cubic Sr4Po3S (space group Pm-3m)
functional: PBEsol
remark: without LO-TO splitting
highest phonon wavenumber at q = 0 (without LO–TO splitting): 138 cm-1

tetragonal CaZnAl (space group P4/nmm)
functional: vdW-DF-cx
lowest zone-center optical phonon frequency (negative if imaginary): 80.88 cm-1

Hf2TiVN2 (space group Pm)
functional: r2SCAN
formation energy from the elements: -1.23 eV atom⁻¹

NiAs-type PtSn (space group P63/mmc)
functional: HSEsol+SOC
electronic density of states near the Fermi level (within about 0.2 eV): 0.295 states/eV per atom
average Fermi velocity: 12.45 10⁵ m/s